* gaseous IrH(hfac)(OH)(CO)2, hfac: hexafluoroacetylacetonate: ωB97X-D3(BJ) dipole moment 3.02 D
* niobium diboride (NbB₂) (space group P6/mmm), H bound to the Nb vacancy, H adjacent to 1 B, relative to the defect-free crystal and gas-phase H₂, pure Nb as reservoir for the removed Nb: PBEsol on rescaled r2SCAN geometries (remark: not checked against measurements; the real crystal is probably full of vacancies, unlike this ideal one) solution energy without ZPE correction 2.85 eV, dissolution energy with r2SCAN zero-point correction 2.92 eV
* the reaction Ru(C6H6)(tmm)* → Ru(cyclo[CCHCHCHCHCH])(tmm)* + H* on Ru(0001) precovered with 10.1 O per nm², 1.59 nm² cell, tmm: trimethylenemethane: harmonic transition-state theory on rev-vdW-DF2 (remark: this method missed its lab check on clean surfaces' barriers; may be too fast, as any rise to the separated fragments isn't counted) lg(k_fwd/s⁻¹) at 200 °C 4.5, lg(k_fwd/s⁻¹) at 300 °C 6.0, lg(k_fwd/s⁻¹) at 400 °C 7.1
* isolated Hf adatom at the B-type step (triangular microfacet) on Ti(0001): r2SCAN+rVV10 (remark: this method missed its lab check on metal adatoms; the adatom is metastable, as it's lower once it enters or rearranges the surface) adatom binding energy at the foot of the step, relative to the free atom (negative if bound) -6.383 eV
* ScAl (space group Pm3̄m), free-standing [111] NW (diameter 1.26 nm), 38 atoms per unit cell, composition Al₁₉Sc₁₉, T = 300 K, transport along the wire axis: PBEsol on rescaled r2SCAN geometries (remark: not checked against measurements; partly reconstructed from the ideal cut; functionals differ widely on its moments) ballistic conductance G with a rigid -0.2 eV shift of the Fermi level 3.77 G₀, ballistic conductance G with a rigid -0.1 eV shift of the Fermi level 4.17 G₀, ballistic conductance G with a rigid +0.1 eV shift of the Fermi level 4.64 G₀, ballistic conductance G with a rigid +0.2 eV shift of the Fermi level 2.81 G₀
* zinc-blende ZnS (space group F4̄3m), Ni(Zn), total spin moment of 2 μB in the 0 charge state and 1 μB in the -1 charge state: r²SCAN (remark: such barriers missed their lab check, and real ones can be far lower) ΔE_b for electron capture, q = 0 (classical, from potential energy curves along the configuration coordinate) 0.43 eV, Marcus barrier for electron capture in charge state 0 0.39 eV
* amorphous In-Ga oxide (In:Ga = 1:5), Ga atom (neighbours O at 1.86, 1.89, 1.92 and 2.04 Å; H at 1.82 Å; nearest metal Ga at 3.05 Å; 1.82 Å from the defect) at an O vacancy holding one H (charge -1; as H on metal; the missing O was bonded to 3 Ga; nearest metals Ga at 1.9 Å, Ga at 2.1 Å, Ga at 2.2 Å, Ga at 3.2 Å and Ga at 3.3 Å): HSE06 on r2SCAN geometries (remark: such values missed their lab check; a learned potential made the glass; metals trap two of the electrons, and in HSE06 such forms are almost never as stable as charge +1) quadrupole interaction constant C_Q of the ⁷¹Ga nucleus -17.9 MHz, quadrupolar asymmetry 0.71
* clean bixbyite In₂O₃(111) surface, S atom (in SH; bonded to H, and to 2 In of the surface) of reacted H2S (split into SH (on In) and H (on O)), θ = 0.56 nm⁻²: r2SCAN on r2SCAN+rVV10 geometries (remark: other products may be lower) initial-state Bader charge of S (no core hole) -0.52 e, final-state Bader charge of S, including the core-hole charge -0.31 e, change in adsorbate Bader electron population from the ground state to the core-hole state (overestimates electron transfer) 0.39
* hydroxyl-terminated β-Ga₂O₃(010), 5.8 terminal OH and 5.8 bridging OH per nm², reaction O-H* + ZnCl2 → O-ZnCl* + HCl (first ligand exchange), 1.37 nm² slab cell: RPBE//r2SCAN+rVV10 (remark: not checked against measurements) energy of adsorption before reaction, with negative values for bound states -0.55 eV, reaction energy from separated reactants to separated products, best site found -0.12 eV
* Si-site La near the a-La₂O₃/a-SiO₂ interface, 0.6 Å into the amorphous SiO2 from interface 1, at a site bonded to 4 O, Fermi level at the VBM of amorphous La2O3, against double hcp La and Si: HSE (remark: one site in one model; a hybrid's energy for a metal is a doubtful reference; not checked against measurements) formation energy (q = -1) 2.43 eV
* a-InGaZnO (In:Ga:Zn = 10:1:1), Ga atom (bonded to 4 O at 1.82 to 1.89 Å), sample 5, generated by quenching, no defect introduced: LAK on r2SCAN geometries (remark: such values missed their lab check; a learned potential made the glass) quadrupole interaction constant C_Q of the ⁷¹Ga nucleus -18.2 MHz
* wurtzite ZnO (space group P63mc), Ce on Zn's site, charge +2, no free-carrier scattering, 1e20 defects/cm³, averaged over directions: r2SCAN + T-matrix and Boltzmann transport (remark: this method missed its lab check on dopants that give free carriers) κ_lat at 300 K with the defects modeled as pure mass disorder 36.7 W/m-K
* 2H-tungsten diselenide, nearest-neighbor Nb(W)–N(Se) pair, 2H polytype, at the measured lattice, charge -1, Cs symmetry, local vibrational mode: the 2nd highest of 3: r²SCAN mode frequency (harmonic) 564 cm-1, harmonic wavenumber after ¹⁴N → ¹⁵N isotopic substitution at the defect N atom 546 cm-1
* ruthenium monosilicide (RuSi) (space group Pm3̄m), pulled along [100] under a steady isostatic pressure of 8 GPa, otherwise free to deform, stress and strain zeroed after pressurization: r²SCAN minimum acoustic wave modulus ρv_min² (7.5% strain in tension) 56.0 GPa, minimum acoustic wave modulus ρv_min² (8.8% strain in tension) 48.0 GPa
* wurtzite gallium nitride (space group P6₃mc), nearest-neighbor Mn(Ga)–F(N) pair, total spin moment of 4 μB in the 0 charge state and 5 μB in the -1 charge state: HSE (remark: one charge is never the lowest (negative U); may be a broken-symmetry spin state; it has rearranged away from the named sites; such values missed their lab check) Franck–Condon relaxation energy in charge state 0 after a vertical transition from charge state -1 1.27 eV, S (q = 0, from the q = -1 geometry) 61, effective phonon energy ħΩ in charge state 0, along the 0/-1 configuration coordinate 19 meV, effective phonon energy ħΩ in charge state -1, along the 0/-1 configuration coordinate 22 meV, spectral width of the emission at T = 0 K (h⁺ capture, initial q = -1) 0.42 eV
* 2H-aluminum nitride, nearest-neighbor Li(Al)–Ga(Al) pair, charge +1, spin 3/2, about Cs symmetry, nucleus: Al with 4 N at 1.87 to 1.89 Å, 1.89 Å from the atom with the most spin, mean of 2 alike: HSE ²⁷Al C_Q 3.99 MHz, η_EFG 0.46, N↑ − N↓ in the atom's Voronoi cell -0.003 electrons, s-orbital spin population in the atom's PAW sphere -0.003 electrons, PAW-sphere p spin population of the atom -0.005 electrons, d contribution to the site's PAW-sphere spin magnetisation 0.004 electrons
* P42/nmc tetragonal Hf₀.₅Zr₀.₅O₂ containing 9.38% scandium and 9.38% phosphorus on the metal sites, σ = 0, single SQS configuration, Hf₁₃Zr₁₃Sc₃P₃O₆₄: HSE06 on r2SCAN+rVV10 geometries (remark: not checked against measurements; the tetragonal cell is distorted, and is tetragonal only on average) highest occupied level relative to that of the polar Pca2_1 phase, aligned at the anions -0.30 eV, lowest unoccupied level relative to that of the polar Pca21 phase, aligned at the anions -0.06 eV
* indium zinc oxide (amorphous, 5 In per 1 Zn), metal with a share of the trapped electrons at an O vacancy (charge 0): r2SCAN ΔSCF (remark: not checked against measurements; a learned potential made the glass; most sites may ionize in a larger cell; some sites aren't minima in HSE06; some sites include a lasting rearrangement of the glass) ΔE_B(In 3d) relative to the In average in the defect-free film (mean of 33 sites where the atom is In) -0.22 eV, ΔE_B(In 3d) relative to the In average in the defect-free film (minimum of 33 In sites) -0.69 eV, shift in In 3d core-electron binding energy (ΔCEBE) from the In average of the film without defects, maximum of 33 indium sites 0.39 eV, 1σ scatter in ΔE_B(In 3d) over 33 sites where the atom is In 0.29 eV, mean shift in In 3d core-electron binding energy (ΔCEBE) across the 9 sites whose first coordination shell is 3 O, measured from the In average in the defect-free film -0.19 eV, mean shift in In 3d core-electron binding energy (ΔCEBE) across the 17 sites whose first coordination shell is 4 O, measured from the In average in the defect-free film -0.20 eV
* monoclinic ZrO2 (space group P21/c), As on Zr's site, net spin 0 μB at charge +1 and 1 μB at charge 0: r²SCAN (remark: one charge is never the lowest (negative U); this method missed its lab check) (+/0) thermodynamic transition level above the valence band edge 2.02 eV, donor ionization energy (+/0) 2.14 eV
* HF-mediated cleavage, with HCl, of the Si–N bond in the SiO_xN_y cluster Si(OSiH₃)₃–NHSiH₃ in aqueous solution, with 3 extra water molecules treated explicitly, 1 mol L⁻¹ preassembled etchant, via an associative pathway: PBE0-D3(BJ)/SMD//B3LYP-D4 (remark: this method missed its lab check; ωB97M-V's Si-N barriers are far below those from measured etch rates) largest free energy barrier at 25 °C measured from the reactants or any preceding minimum 43.6 kJ mol⁻¹, log₁₀(k_TST/s⁻¹) per bond (25 °C, [preassociated etchant] = 1 M) 5.2
* dinickel silicide (Ni₂Si) (space group Pnma), Co₂Si-type, b < a < c, uniaxial tension along [100], all other stress components relaxed: r²SCAN elastic modulus E in the small-strain limit 147 GPa
* Zr₂Al₂O₇ with an amorphous structure, one N2 molecule, at the minimum-energy site of one simulation cell, centre 1.86 Å from the closest atom of the guest-free glass, closest contact N···O = 2.28 Å: r2SCAN on r2SCAN+rVV10 geometries (remark: not checked against measurements; a learned potential made the glass; for the intact gas, which may also react with the glass) energy of solution from the gas phase (negative if energetically favourable) 2.96 eV
* Ti5Si3 (space group P63/mcm), Sb migration by the interstitial mechanism: PBEsol on r2SCAN geometries (remark: not checked against measurements) E_m along [001] 3.03 eV, upper-bound activation energy for migration in three dimensions 6.48 eV, transition-state solution energy of Sb, highest saddle, vs. elemental bulk Sb 3.37 eV, energy of the true interstitial relative to the lowest-energy configuration, in which it occupies a host site 0.96 eV, E_m for the direct interstitial mechanism, solute never residing on a host site 2.07 eV
* gaseous Mo(CO)6, name: hexacarbonylmolybdenum: G0W0@ωB97X-D3(BJ)//ωB97X-D3(BJ) (remark: not checked against measurements) BE of occupied level 1 (levels counted from the highest, degeneracies grouped) 8.3 eV, BE of occupied level 2 (levels counted from the highest, degeneracies grouped) 13.9 eV, BE of occupied level 3 (levels counted from the highest, degeneracies grouped) 15.5 eV, BE of occupied level 4 (levels counted from the highest, degeneracies grouped) 15.8 eV, BE of occupied level 5 (levels counted from the highest, degeneracies grouped) 16.1 eV, BE of occupied level 6 (levels counted from the highest, degeneracies grouped) 16.5 eV